When Au2Cu2Co3Sc2 (No. 42) is calculated with DFT-r2SCAN, the average distance d_avg from Au to the 13 nearest atoms is 2.826 angstrom.